| Formula | Space group | Functional | Result |
|---|---|---|---|
| MgPt6Bi | P4/mmm | r2SCAN | interband imaginary permittivity ε″ at 0.5 eV 27; interband imaginary permittivity ε″ at 0.75 eV 29; interband imaginary permittivity ε″ at 1 eV 36; interband imaginary permittivity ε″ at 1.25 eV 45; interband imaginary permittivity ε″ at 1.5 eV 39; interband imaginary permittivity ε″ at 2 eV 33 |
| NiRh3B2 | C2/m, monoclinic | r2SCAN | shortest Ni–B distance 2.06 Å; shortest Rh–B distance 2.11 Å |
| Ag3HfBr2F6 | C2/m, monoclinic | r2SCAN | shortest Hf–F distance 2.00 Å; shortest Ag–F distance 2.42 Å; shortest Ag–Br distance 2.58 Å |
| Cs3Ag2MnBr9 | P-3m1, trigonal | r2SCAN+U+rVV10 | D(E_F) 0.27 per eV per atom |
| Y5Au2 | C2/c, monoclinic | r2SCAN | E_f -0.58 eV/atom |
| Ti2Fe2Rh2InGa | P-4m2, tetragonal | r2SCAN | atomic volume 14.5 Å^3/atom |
| MgIn3Sn2 | Cmmm | r2SCAN | ω_p 8.20 eV; root-mean-square Fermi velocity 12.5 ×10⁵ m/s; ρλ 9.57 ×10⁻¹⁶ Ω m²; minimum plasma frequency 7.87 eV; ω_p,max 8.66 eV; ρλ product along the best axis 8.80 ×10⁻¹⁶ Ω m² |
| In3NpBr7 | Cm, monoclinic | r2SCAN+rVV10 | conduction-band density-of-states effective mass 7.1 m_e; conduction band effective density of states N_c at room temperature 4.8e+20 cm⁻³; spacing of the two lowest conduction bands in the spin channel of the CBM 0.01 eV; energy separation to the opposite-spin conduction band minimum 0.93 eV; hole eff. mass 0.91 m_e; hole DOS mass m_dh 0.59 m_e |